Computed values

r²SCAN+rVV10 gives MoSe4Cl (P-1) a Bader partial charge averaged over Mo sites of 1.20 e, a Bader partial charge averaged over Se sites of -0.16 e and a Bader partial charge averaged over Cl sites of -0.57 e.
r²SCAN+rVV10 gives RbSb (P21/c) a Bader partial charge averaged over Rb sites of 0.74 e and a Bader partial charge averaged over Sb sites of -0.74 e.